DFT results

We ran RPBE on r2SCAN geometries on dissolved Si in W (Pm-3n) (remark: the same calculation in r2SCAN missed its lab check on differences between solutes) and found that its equilibrium E$_{a}$ for diffusion via vacancies, from the ground-state site is 5.73 eV.
When dissolved Hf in Ta (Im-3m) is calculated with r²SCAN (remark: this method missed its lab check on differences between solutes), the equilibrium E$_{a}$ for diffusion via vacancies, from the ground-state site is 3.53 eV.